First-principles data

Within r²SCAN, N3Sc2V (space group C2/m) is found to have a bulk elastic modulus of 223 GPa.
Within r²SCAN, Ag3GaO5Si (space group P-3m1) is found to have a net spin moment of 0.0 μB/atom.
Within r²SCAN, Ru2WO6 (space group P21/c) is found to have a mass density of 8.28 g cm⁻³, an energy relative to the most stable decomposition products of 25 meV atom⁻¹, a cohesive energy (E_coh) of 5.78 eV per atom and a DOS at E_F of 0.23 per eV per atom.
CrIr2O7 (space group C2221) was studied in r2SCAN+rVV10, where its ΔH_f equals -1.2 eV per atom.
Within r2SCAN+rVV10, AgBi2GaO5 (space group P-1) is found to have a calculated band gap E_g of 1.3 eV.
Cr2Ga3Si (space group P4/mmm) was studied in r²SCAN, where its mass density equals 6.17 g cm⁻³, its energy relative to the most stable decomposition products equals 111 meV atom⁻¹, its cohesive energy (E_coh) equals 3.40 eV per atom and its DOS at E_F equals 0.39 per eV per atom.
The (10-14) surface of CrBO3 (space group R-3c) was studied in r2SCAN+U, where its IP equals 6.7 eV.
Within r²SCAN, Ru2SiSr (space group Pnma) is found to have a ΔH_f of 0.0 eV per atom.